Calculated properties

At the r2SCAN+U level, Sr6PbFe4O10Cl6 (space group P4/mmm, tetragonal) shows a bulk modulus of 51 GPa.

At the r2SCAN level, Al6As4O15 (space group C2/c, monoclinic) shows a bulk modulus of 78 GPa.

According to r2SCAN+rVV10, Bi2Nb3Te5 (space group I-43m, cubic) has a bulk modulus of 97 GPa.

At the r2SCAN+rVV10 level, zinc silicon arsenide (space group R3m, rhombohedral) shows a bulk modulus of 72 GPa.

According to r2SCAN+U, LiNiO2 (space group I-4m2) has a bulk modulus of 141 GPa.

According to r2SCAN, NaW3O8 (space group Pmma, orthorhombic) has a bulk modulus of 233 GPa.

According to r2SCAN+U, AlWO3 (space group R3c, rhombohedral) has a bulk modulus of 206 GPa.

At the r2SCAN+D4 level, BNH (space group Cm) shows a bulk modulus of 46 GPa.

According to r2SCAN, Cs4BiSb3 (space group P2_1, monoclinic) has a bulk modulus of 11 GPa.

At the r2SCAN level, MgTiRuSn (space group F-43m, cubic) shows a bulk modulus of 144 GPa.

According to r2SCAN+rVV10, TeSe2 (space group C2/m) has a bulk modulus of 29 GPa.

According to r2SCAN, TlYTe2 (space group R-3m) has a bulk modulus of 34 GPa.